{"formula": "gas-phase dissociation VO(OiPr)2⁺ → V(OiPr)2⁺ + O", "xc": "ωB97M-V//ωB97X-D3(BJ)", "remark": "not checked against measurements", "dissociation energy at 0 K [eV]": 4.70}